compound, symmetry, system, functional, remark, surface energy σ [J/m²], lab value
CoFe, Cmmm, "(010) surface, thickness t = 16.0 Å", PBEsol, -, 2.65, -
LiAg2Ga, Fm-3m, "(110) surface, thickness t = 8.8 Å", PBEsol, -, 0.92, -
Mg2Ag, I4/mmm, "(001) surface, thickness t = 20.2 Å", r²SCAN+D3(BJ), doubtful: it includes the strain energy of another functional's geometry, 1.01, -
Au, I4/mmm, "(100) surface, thickness t = 8.5 Å", RPBE, doubtful: it includes the strain energy of another functional's geometry, 0.61, "Au (Fm-3m): mean surface energy = 1.41 J/m² (at melting point, in vacuum, zero creep)"
Li3Al2GaO6, C2/m, "(010) surface, thickness t = 8.5 Å", r²SCAN, -, 2.17, -
zinc-blende AlN, -, "(110) surface, thickness t = 10.8 Å", r²SCAN, -, 2.55, -
D0c Pt3Al, -, "(101) surface, thickness t = 8.9 Å", PBEsol, -, 1.99, -
B1 ScN, -, "(110) surface, thickness t = 12.8 Å", PBE, -, 2.64, -